DFT results

Q: What does PBE+D3(BJ) give for a nanosheet of trigonal Ga<sub>2</sub>SeS (space group P-3m1) (1L) (remark: doubtful)?
A: The ionization potential is 6.21 eV.

Task: estimate the DFT-LDA result for the (11-20) face of hexagonal LiGaGe (space group P6<sub>3</sub>mc) (10.5 Å thick film).
Answer: ionization potential 4.22 eV